{"compound": "Ga-Zn-O in the amorphous phase (Ga:Zn at. ratio 5:1)", "system": "O atom (bonded to 3 Ga; 3.42 Å from the defect) at an O vacancy holding one H (charge -1; as H on metal; the missing O was bonded to 3 Ga; nearest metals Ga at 1.8 Å, Ga at 1.8 Å, Ga at 1.9 Å, Zn at 3.6 Å and Ga at 3.6 Å)", "method": "LAK on r²SCAN geometries", "remark": "such values missed their lab check; a learned potential made the glass; metals trap two of the electrons", "nuclear quadrupole coupling constant C_Q of ¹⁷O [MHz]": 5.44}
{"compound": "In-Ga-O in the amorphous phase (In:Ga at. ratio 1:2)", "system": "O atom (bonded to 3 In and 1 Ga at 1.99 to 2.20 Å), quenched structure 4, no defects", "method": "LAK on r²SCAN geometries", "remark": "such values missed their lab check; a learned potential made the glass", "nuclear quadrupole coupling constant C_Q of ¹⁷O [MHz]": -1.28}
{"compound": "amorphous Ga-Zn oxide (Ga:Zn = 1:1)", "system": "O atom (bonded to 2 Ga and 1 Zn; 2.86 Å from the defect) at an O vacancy holding one H (charge -1; as H on metal; the missing O was bonded to 2 Ga and 1 Zn; nearest metals Ga at 1.2 Å, Ga at 1.7 Å, Zn at 2.7 Å, Ga at 3.5 Å and Zn at 3.6 Å)", "method": "r²SCAN", "remark": "such values missed their lab check; a learned potential made the glass; metals trap two of the electrons", "nuclear quadrupole coupling constant C_Q of ¹⁷O [MHz]": -4.19, "asymmetry η_Q of the quadrupole coupling tensor": 0.44}
{"compound": "amorphous In-Ga-Zn-O (In:Ga:Zn = 2:3:1)", "system": "O atom (bonded to 3 Ga and 1 Zn at 1.87 to 2.29 Å), quenched structure 7, no defects", "method": "r²SCAN with semicore states", "remark": "such values missed their lab check; a learned potential made the glass", "nuclear quadrupole coupling constant C_Q of ¹⁷O [MHz]": 2.39}
{"compound": "amorphous In-Ga-Zn-O (In:Ga:Zn = 1:3:6)", "system": "O atom (bonded to 1 In, 1 Ga and 1 Zn; 2.91 Å from the defect) at an O vacancy (charge +2; the missing O was bonded to 1 Ga and 2 Zn; nearest metals Zn at 2.3 Å, Zn at 2.4 Å, Ga at 2.5 Å, Zn at 2.9 Å and Ga at 3.0 Å)", "method": "r²SCAN", "remark": "such values missed their lab check; a learned potential made the glass", "nuclear quadrupole coupling constant C_Q of ¹⁷O [MHz]": 5.68, "asymmetry η_Q of the quadrupole coupling tensor": 0.79}
{"compound": "Ga-Zn-O in the amorphous phase (Ga:Zn at. ratio 2:1)", "system": "O atom (bonded to 2 Ga and 1 Zn; 3.07 Å from the defect) at an O vacancy holding one H (charge +1; as H on metal; the missing O was bonded to 2 Ga and 1 Zn; nearest metals Zn at 1.7 Å, Ga at 1.8 Å, Ga at 3.1 Å, Ga at 3.3 Å and Ga at 3.3 Å)", "method": "r²SCAN", "remark": "such values missed their lab check; a learned potential made the glass", "nuclear quadrupole coupling constant C_Q of ¹⁷O [MHz]": 4.12, "asymmetry η_Q of the quadrupole coupling tensor": 0.64}
{"compound": "In-Ga-O in the amorphous phase (In:Ga at. ratio 2:1)", "system": "O atom (bonded to 2 In and 1 Ga; 3.00 Å from the defect) at an O vacancy holding two H (charge +2; as one H on metal and a hydroxyl; the missing O was bonded to 1 In and 2 Ga; nearest metals Ga at 2.0 Å, Ga at 2.1 Å, In at 2.4 Å, In at 3.0 Å and Ga at 3.7 Å)", "method": "HSE06 on r²SCAN geometries", "remark": "such values missed their lab check; a learned potential made the glass", "nuclear quadrupole coupling constant C_Q of ¹⁷O [MHz]": 4.50}
{"compound": "amorphous phase of InGaZnO4 (270 K/ps quench)", "system": "O atom (bonded to 3 In and 1 Zn; 3.14 Å from the defect) at an O vacancy with one H 3.0 Å away (charge -1; as H on metal; the missing O was bonded to 1 In, 1 Ga and 1 Zn; the metals nearest to the vacant site are Zn at 1.6 Å, In at 2.0 Å, Ga at 2.5 Å, Zn at 3.1 Å and Zn at 3.5 Å)", "method": "HSE06 on r²SCAN geometries", "remark": "such values missed their lab check; a learned potential made the glass; it may ionize in a larger cell; metals trap two of the electrons, and in HSE06 such forms are almost never as stable as charge +1; includes a lasting rearrangement of the glass", "nuclear quadrupole coupling constant C_Q of ¹⁷O [MHz]": 1.36}
{"compound": "In-Zn-O in the amorphous phase (In:Zn at. ratio 1:2)", "system": "O atom (bonded to 1 In and 3 Zn; 3.22 Å from the defect) at interstitial H (charge -1; as H on metal; nearest metals Zn at 1.6 Å, Zn at 1.7 Å, In at 2.8 Å, Zn at 2.8 Å and Zn at 3.3 Å)", "method": "LAK on r²SCAN geometries", "remark": "such values missed their lab check; a learned potential made the glass; usually not the lowest form at this charge", "nuclear quadrupole coupling constant C_Q of ¹⁷O [MHz]": 2.66}
{"compound": "amorphous In-Ga-Zn oxide (In:Ga:Zn = 2:1:2)", "system": "O atom (bonded to 1 In and 2 Ga; 2.60 Å from the defect) at an O vacancy with one H 2.9 Å away (charge -1; as H on metal; the missing O was bonded to 2 Ga and 1 Zn; the metals nearest to the vacant site are In at 2.1 Å, In at 2.1 Å, Zn at 2.2 Å, Zn at 3.3 Å and Ga at 3.4 Å)", "method": "r²SCAN", "remark": "such values missed their lab check; a learned potential made the glass; it may ionize in a larger cell; metals trap two of the electrons, and in HSE06 such forms are almost never as stable as charge +1; includes a lasting rearrangement of the glass", "nuclear quadrupole coupling constant C_Q of ¹⁷O [MHz]": 4.95, "asymmetry η_Q of the quadrupole coupling tensor": 0.47}
{"compound": "amorphous In-Ga-Zn-O (In:Ga:Zn = 1:4:1)", "system": "O atom (bonded to 1 Ga and 3 Zn; 2.85 Å from the defect) at interstitial H (charge -1; as a hydroxyl; nearest metals Ga at 2.4 Å, Ga at 2.5 Å, Ga at 2.6 Å, Ga at 3.0 Å and In at 3.1 Å)", "method": "r²SCAN", "remark": "such values missed their lab check; a learned potential made the glass; metals trap two of the electrons, and in HSE06 such forms are almost never as stable as charge +1", "nuclear quadrupole coupling constant C_Q of ¹⁷O [MHz]": -3.59, "asymmetry η_Q of the quadrupole coupling tensor": 0.74}
{"compound": "In-Ga-O in the amorphous phase (In:Ga at. ratio 1:5)", "system": "O atom (bonded to 3 Ga; 2.58 Å from the defect) at an O vacancy holding two H (charge 0; as two H on metals; the missing O was bonded to 3 Ga; nearest metals Ga at 1.9 Å, Ga at 2.0 Å, Ga at 2.1 Å, Ga at 3.7 Å and Ga at 3.9 Å)", "method": "LAK on r²SCAN geometries", "remark": "such values missed their lab check; a learned potential made the glass; the sign means little, as η is near 1", "nuclear quadrupole coupling constant C_Q of ¹⁷O [MHz]": -3.87}
{"compound": "Ga-Zn-O in the amorphous phase (Ga:Zn at. ratio 1:5)", "system": "O atom (bonded to 1 Ga and 2 Zn; 2.75 Å from the defect) at an O vacancy holding two H (charge 0; as two H on metals; the missing O was bonded to 1 Ga and 3 Zn; nearest metals Ga at 1.6 Å, Zn at 2.1 Å, Zn at 2.2 Å, Zn at 3.0 Å and Zn at 3.5 Å)", "method": "r²SCAN", "remark": "such values missed their lab check; a learned potential made the glass; includes a lasting rearrangement of the glass; the sign means little, as η is near 1", "nuclear quadrupole coupling constant C_Q of ¹⁷O [MHz]": 4.67, "asymmetry η_Q of the quadrupole coupling tensor": 0.94}
{"compound": "amorphous In-Ga-Zn-O (In:Ga:Zn = 3:1:1)", "system": "O atom (bonded to 3 In and 1 Ga; 2.68 Å from the defect) at an O vacancy holding two H (charge 0; as two H on metals; the missing O was bonded to 4 In; nearest metals In at 2.1 Å, In at 2.2 Å, In at 2.4 Å, In at 2.6 Å and In at 3.8 Å)", "method": "HSE06 on r²SCAN geometries", "remark": "such values missed their lab check; a learned potential made the glass; the structure isn't a minimum in HSE06", "nuclear quadrupole coupling constant C_Q of ¹⁷O [MHz]": -3.43}
{"compound": "amorphous In-Ga-Zn-O (In:Ga:Zn = 3:2:1)", "system": "O atom (bonded to 1 In and 2 Ga; 2.86 Å from the defect) at an O vacancy (charge +2; the missing O was bonded to 2 In, 1 Ga and 1 Zn; nearest metals In at 2.5 Å, Zn at 2.5 Å, In at 2.6 Å, Ga at 3.1 Å and Ga at 3.1 Å)", "method": "HSE06 on r²SCAN geometries", "remark": "such values missed their lab check; a learned potential made the glass; the sign means little, as η is near 1", "nuclear quadrupole coupling constant C_Q of ¹⁷O [MHz]": 4.91}
{"compound": "In-Zn-O in the amorphous phase (In:Zn at. ratio 5:1)", "system": "O atom (bonded to 3 In and 1 Zn; 3.09 Å from the defect) at an O vacancy (charge +2; the missing O was bonded to 3 In; nearest metals In at 1.9 Å, In at 2.0 Å, In at 2.2 Å, In at 3.7 Å and In at 3.9 Å)", "method": "HSE06 on r²SCAN geometries", "remark": "such values missed their lab check; a learned potential made the glass", "nuclear quadrupole coupling constant C_Q of ¹⁷O [MHz]": -1.68}
{"compound": "amorphous In-Zn oxide (In:Zn = 1:1)", "system": "O atom (bonded to 1 In and 3 Zn; 3.88 Å from the defect) at an O vacancy with one H 3.6 Å away (charge -1; as H on metal; the missing O was bonded to 1 In and 3 Zn; the metals nearest to the vacant site are In at 2.0 Å, Zn at 2.1 Å, In at 2.4 Å, In at 2.6 Å and Zn at 3.1 Å)", "method": "LAK on r²SCAN geometries", "remark": "such values missed their lab check; a learned potential made the glass; it may ionize in a larger cell; metals trap two of the electrons, and in HSE06 such forms are almost never as stable as charge +1", "nuclear quadrupole coupling constant C_Q of ¹⁷O [MHz]": 1.67}
{"compound": "amorphous In-Ga-Zn-O (In:Ga:Zn = 5:1:6)", "system": "O atom (bonded to 2 In and 2 Zn; 3.37 Å from the defect) at an O vacancy with one H 2.0 Å away (charge -1; as H on metal; the missing O was bonded to 1 In, 1 Ga and 1 Zn; the metals nearest to the vacant site are Zn at 1.6 Å, Ga at 1.7 Å, In at 2.3 Å, Zn at 3.4 Å and In at 3.4 Å)", "method": "r²SCAN", "remark": "such values missed their lab check; a learned potential made the glass; it may ionize in a larger cell; metals trap two of the electrons, and in HSE06 such forms are almost never as stable as charge +1; the sign means little, as η is near 1", "nuclear quadrupole coupling constant C_Q of ¹⁷O [MHz]": 3.32, "asymmetry η_Q of the quadrupole coupling tensor": 0.92}
{"compound": "amorphous In2O3", "system": "O atom (bonded to 4 In; 3.39 Å from the defect) at an O vacancy with one H 2.6 Å away (charge -1; as H on metal; the missing O was bonded to 4 In; the metals nearest to the vacant site are In at 1.8 Å, In at 2.1 Å, In at 2.3 Å, In at 3.0 Å and In at 3.9 Å)", "method": "HSE06 on r²SCAN geometries", "remark": "such values missed their lab check; a learned potential made the glass; it may ionize in a larger cell; metals trap two of the electrons, and in HSE06 such forms are almost never as stable as charge +1", "nuclear quadrupole coupling constant C_Q of ¹⁷O [MHz]": 2.78}
{"compound": "Ga-Zn-O in the amorphous phase (Ga:Zn at. ratio 1:2)", "system": "O atom (bonded to 1 Ga and 2 Zn at 1.81 to 1.93 Å) (the lower in coupling of 2 such), quenched structure 7, no defects", "method": "r²SCAN with semicore states", "remark": "such values missed their lab check; a learned potential made the glass", "nuclear quadrupole coupling constant C_Q of ¹⁷O [MHz]": 3.68}
{"compound": "amorphous In-Ga-Zn-O (In:Ga:Zn = 1:3:2)", "system": "O atom (neighbours Zn at 1.89 Å (which has 4 O), Ga at 1.90 Å (5 O), Ga at 1.99 Å (3 O); 3.13 Å from the defect) at an O vacancy holding one H (charge -1; as H on metal; the missing O was bonded to 2 Ga and 1 Zn; nearest metals Ga at 1.5 Å, Ga at 1.6 Å, Zn at 2.0 Å, Ga at 3.5 Å and Zn at 3.5 Å)", "method": "r²SCAN", "remark": "such values missed their lab check; a learned potential made the glass; metals trap two of the electrons, and in HSE06 such forms are almost never as stable as charge +1", "nuclear quadrupole coupling constant C_Q of ¹⁷O [MHz]": 4.48, "asymmetry η_Q of the quadrupole coupling tensor": 0.64}
{"compound": "amorphous In-Ga-Zn-O (In:Ga:Zn = 1:2:1)", "system": "O atom (bonded to 3 In and 1 Zn; 3.49 Å from the defect) at interstitial H (charge -1; as a hydroxyl; nearest metals Ga at 2.5 Å, In at 2.7 Å, In at 3.0 Å, Ga at 3.1 Å and Zn at 3.1 Å)", "method": "r²SCAN", "remark": "such values missed their lab check; a learned potential made the glass; it may ionize in a larger cell; metals trap two of the electrons, and in HSE06 such forms are almost never as stable as charge +1", "nuclear quadrupole coupling constant C_Q of ¹⁷O [MHz]": 1.60, "asymmetry η_Q of the quadrupole coupling tensor": 0.84}
{"compound": "amorphous Ga2O3", "system": "O atom (bonded to 3 Ga; 3.18 Å from the defect) at an O vacancy (charge 0; the missing O was bonded to 3 Ga; nearest metals Ga at 1.5 Å, Ga at 1.6 Å, Ga at 2.1 Å, Ga at 3.2 Å and Ga at 3.4 Å)", "method": "LAK on r²SCAN geometries", "remark": "such values missed their lab check; a learned potential made the glass", "nuclear quadrupole coupling constant C_Q of ¹⁷O [MHz]": 6.44}
{"compound": "amorphous In-Ga-Zn-O (In:Ga:Zn = 1:1:2)", "system": "O atom (bonded to 2 In and 2 Zn; 3.35 Å from the defect) at interstitial H (charge +1; as a hydroxyl; nearest metals Zn at 2.4 Å, Zn at 2.6 Å, Ga at 2.6 Å, In at 2.8 Å and Ga at 2.8 Å)", "method": "r²SCAN", "remark": "such values missed their lab check; a learned potential made the glass", "nuclear quadrupole coupling constant C_Q of ¹⁷O [MHz]": 2.06, "asymmetry η_Q of the quadrupole coupling tensor": 0.85}
{"compound": "amorphous In-Ga-Zn-O (In:Ga:Zn = 2:1:3)", "system": "O atom (neighbours Zn at 1.94 Å (which has 4 O), In at 2.04 Å (4 O), In at 2.10 Å (5 O); 3.88 Å from the defect) at interstitial H (charge -1; as H on metal; nearest metals Zn at 1.7 Å, In at 1.8 Å, Zn at 2.7 Å, Zn at 2.8 Å and Zn at 3.0 Å)", "method": "r²SCAN", "remark": "such values missed their lab check; a learned potential made the glass; usually not the lowest form at this charge; includes a lasting rearrangement of the glass; the sign means little, as η is near 1", "nuclear quadrupole coupling constant C_Q of ¹⁷O [MHz]": -4.09, "asymmetry η_Q of the quadrupole coupling tensor": 0.96}
{"compound": "In-Zn-O in the amorphous phase (In:Zn at. ratio 1:3)", "system": "O atom (bonded to 4 Zn; 3.89 Å from the defect) at an O vacancy holding two H (charge +2; as one H on metal and a hydroxyl; the missing O was bonded to 1 In and 3 Zn; nearest metals In at 1.9 Å, Zn at 2.2 Å, Zn at 2.2 Å, Zn at 2.3 Å and In at 3.3 Å)", "method": "r²SCAN", "remark": "such values missed their lab check; a learned potential made the glass", "nuclear quadrupole coupling constant C_Q of ¹⁷O [MHz]": 3.49, "asymmetry η_Q of the quadrupole coupling tensor": 0.14}
{"compound": "amorphous In-Zn oxide (In:Zn = 2:1)", "system": "O atom (bonded to 3 In and 1 Zn; 2.71 Å from the defect) at an O vacancy (charge +2; the missing O was bonded to 2 In and 2 Zn; nearest metals Zn at 2.1 Å, In at 2.4 Å, Zn at 2.5 Å, In at 2.7 Å and In at 3.2 Å)", "method": "LAK on r²SCAN geometries", "remark": "such values missed their lab check; a learned potential made the glass; the sign means little, as η is near 1", "nuclear quadrupole coupling constant C_Q of ¹⁷O [MHz]": 2.48}
{"compound": "amorphous In-Ga-Zn-O (In:Ga:Zn = 5:1:3)", "system": "O atom (bonded to 1 In, 1 Ga and 1 Zn; 3.01 Å from the defect) at an O vacancy holding one H (charge -1; as H on metal; the missing O was bonded to 4 In; nearest metals In at 1.8 Å, In at 1.9 Å, In at 2.1 Å, In at 2.8 Å and Ga at 3.7 Å)", "method": "HSE06 on r²SCAN geometries", "remark": "such values missed their lab check; a learned potential made the glass; it may ionize in a larger cell; metals trap two of the electrons, and in HSE06 such forms are almost never as stable as charge +1", "nuclear quadrupole coupling constant C_Q of ¹⁷O [MHz]": -5.49}
{"compound": "amorphous In-Ga-Zn-O (In:Ga:Zn = 4:1:1)", "system": "O atom (neighbours Zn at 1.89 Å (which has 3 O), Ga at 1.94 Å (5 O), Zn at 2.09 Å (4 O), In at 2.17 Å (6 O); 2.84 Å from the defect) at an O vacancy holding one H (charge +1; as H on metal; the missing O was bonded to 3 In and 1 Zn; nearest metals In at 2.2 Å, In at 2.3 Å, Zn at 2.5 Å, In at 2.6 Å and Ga at 3.3 Å)", "method": "r²SCAN", "remark": "such values missed their lab check; a learned potential made the glass", "nuclear quadrupole coupling constant C_Q of ¹⁷O [MHz]": 3.92, "asymmetry η_Q of the quadrupole coupling tensor": 0.48}
{"compound": "amorphous In-Ga-Zn-O (In:Ga:Zn = 2:1:1)", "system": "O atom (bonded to 1 In and 2 Ga; 3.51 Å from the defect) at an O vacancy with one H 2.3 Å away (charge -1; as H on metal; the missing O was bonded to 1 In and 2 Ga; the metals nearest to the vacant site are Ga at 1.7 Å, In at 1.7 Å, Ga at 2.2 Å, Zn at 3.2 Å and In at 3.2 Å)", "method": "HSE06 on r²SCAN geometries", "remark": "such values missed their lab check; a learned potential made the glass; it may ionize in a larger cell; metals trap two of the electrons, and in HSE06 such forms are almost never as stable as charge +1", "nuclear quadrupole coupling constant C_Q of ¹⁷O [MHz]": 4.96}